With DFT (PBEsol), we obtain for monoclinic (P21/c) HfO2 with In on 6.25% of the cation sites and compensating vacancies on 1.56% of the O sites (clamped to the polar phase's (111) plane at 0% biaxial strain, in its own lowest orientation, one quasi-random Hf30In2O63 cell) (remark: not checked against measurements) an ε_r^S (static, mean) of 24.9, a clamped out-of-plane static permittivity, long axis ≈55° and twofold axis ≈55° from the film normal, normal within its acute angle of 21.2, a direction-averaged optical permittivity of 4.91, a smallest eigenvalue of the static ε_r tensor at zero strain change of 16.0, an intermediate principal low-frequency dielectric constant at constant strain, ionic plus electronic of 22.8 and a maximum principal value of the clamped static dielectric tensor (constant strain) of 36.0. Calculations on ZrO2 in the tetragonal P42/nmc structure with Pb replacing 6.25% of the cations, charge-balanced by vacancies on 3.12% of the O sites (zero pressure, one Zr30Pb2O62 SQS) with r2SCAN+rVV10 (remark: this method missed its lab check) yield an ε_r^S (static, mean) of 36.8, a smallest eigenvalue of the static ε_r tensor at zero strain change of 32.1, an intermediate principal low-frequency dielectric constant at constant strain, ionic plus electronic of 33.3 and a maximum principal value of the clamped static dielectric tensor (constant strain) of 45.0. Calculations on tetragonal (P42/nmc) Hf0.5Zr0.5O2 with Ge on 3.12% of the cation sites and uncompensated vacancies on 3.12% of the O sites (stress-free, one quasi-random Zr16Hf15GeO62 cell) with DFT (LDA) (remark: the same calculation in r2SCAN+rVV10 missed its lab check; linear only in small fields; functionals disagree widely) yield an ε_r^S (static, mean) of 43.7, a smallest eigenvalue of the static ε_r tensor at zero strain change of 21.3, an intermediate principal low-frequency dielectric constant at constant strain, ionic plus electronic of 51.4 and a maximum principal value of the clamped static dielectric tensor (constant strain) of 58.6. With DFT (PBEsol), we obtain for rutile-type TiO2 with 1 Si substituted for Ti per 8 formula units ((110) film coherently strained to IrO2, space group Cm, ideal rutile axes with a ≤ b, single domain, constant strain, T = 0 K) (remark: the same calculation in r2SCAN+rVV10 missed its lab check; for one orientation of the dopants; the cell is polar, so this may be a frozen ferroelectric's response; undoped rutile TiO2 comes out much too soft) a mean static dielectric constant ε_0 of 53.7, a static k value in the film thickness direction of 60.9, an a-axis static dielectric constant of 58.9, a b-axis static k value of 58.9 and a c-axis static dielectric constant of 43.2. With DFT (LDA), we obtain for Hf0.5Zr0.5O2 with the monoclinic P21/c structure and 12.5% cationic substitution by Ti (zero pressure, one Hf14Zr14Ti4O64 SQS) an ε_r^S (static, mean) of 20.6, a smallest eigenvalue of the static ε_r tensor at zero strain change of 16.1, an intermediate principal low-frequency dielectric constant at constant strain, ionic plus electronic of 21.8 and a maximum principal value of the clamped static dielectric tensor (constant strain) of 23.9. Calculations on polar orthorhombic (Pca21) ZrO2 with Ca on 6.25% of the cation sites and compensating vacancies on 3.12% of the O sites (zero pressure, one Zr30Ca2O62 SQS) with DFT (r2SCAN) (remark: the polar phase is strongly distorted) yield an ε_r^S (static, mean) of 33.2, an ε_a at fixed strain (static, long axis) of 23.5, a clamped static relative permittivity along b of 31.6 and a polar-axis (c) static dielectric constant, strain-clamped of 44.5. With DFT (LDA), we obtain for polar o-ZrO2 with 3.12% of the cations replaced by Sn (zero pressure, one Zr31SnO64 SQS) an ε_r^S (static, mean) of 24.4, an ε_a at fixed strain (static, long axis) of 21.1, a clamped static relative permittivity along b of 26.5 and a polar-axis (c) static dielectric constant, strain-clamped of 25.7. With DFT (LDA), we obtain for HfO2, tetragonal, S.G. P42/nmc, cation sites 6.25% La and 6.25% Nb (zero pressure, one Hf28La2Nb2O64 SQS) (remark: the same calculation in r2SCAN+rVV10 missed its lab check) an ε_r^S (static, mean) of 50.8, a smallest eigenvalue of the static ε_r tensor at zero strain change of 22.8, an intermediate principal low-frequency dielectric constant at constant strain, ionic plus electronic of 58.5 and a maximum principal value of the clamped static dielectric tensor (constant strain) of 71.1. Calculations on ZrO2 in the tetragonal P42/nmc structure with Pb replacing 3.12% of the cations, charge-balanced by vacancies on 1.56% of the O sites (zero pressure, one Zr31PbO63 SQS) with hybrid DFT (HSE06) (remark: the same calculation in r2SCAN+rVV10 missed its lab check; the tetragonal cell is distorted, and is tetragonal only on average; functionals disagree widely) yield an ε_r^S (static, mean) of 43.6, a smallest eigenvalue of the static ε_r tensor at zero strain change of 19.7, an intermediate principal low-frequency dielectric constant at constant strain, ionic plus electronic of 44.0 and a maximum principal value of the clamped static dielectric tensor (constant strain) of 67.0. With DFT (r2SCAN), we obtain for polar orthorhombic (Pca21) Hf0.5Zr0.5O2 with Ca on 6.25% of the cation sites and compensating vacancies on 3.12% of the O sites ((111) film at -2% biaxial strain, one quasi-random Hf15Zr15Ca2O62 cell) (remark: not checked against measurements) an ε_r^S (static, mean) of 23.3, a static dielectric constant perpendicular to the film plane at constant strain of 25.5, a direction-averaged optical permittivity of 4.74, an ε_a at fixed strain (static, long axis) of 19.9, a clamped static relative permittivity along b of 22.7 and a polar-axis (c) static dielectric constant, strain-clamped of 27.2. Calculations on monoclinic (P21/c) HfO2 with Y on 12.5% of the cation sites and F on 6.25% of the anion sites (stress-free, one quasi-random Hf28Y4O60F4 cell) with DFT (PBEsol) yield an ε_r^S (static, mean) of 17.4, a smallest eigenvalue of the static ε_r tensor at zero strain change of 14.9, an intermediate principal low-frequency dielectric constant at constant strain, ionic plus electronic of 18.1 and a maximum principal value of the clamped static dielectric tensor (constant strain) of 19.2. Calculations on tetragonal (P42/nmc) HfO2 with Ba on 6.25% of the cation sites and Mo on 6.25% of the cation sites (stress-free, one quasi-random Hf28Ba2Mo2O64 cell) with DFT (r2SCAN) (remark: the same calculation in r2SCAN+rVV10 missed its lab check; the tetragonal cell is distorted, and is tetragonal only on average) yield an ε_r^S (static, mean) of 33.9, a smallest eigenvalue of the static ε_r tensor at zero strain change of 23.1, an intermediate principal low-frequency dielectric constant at constant strain, ionic plus electronic of 37.4 and a maximum principal value of the clamped static dielectric tensor (constant strain) of 41.3.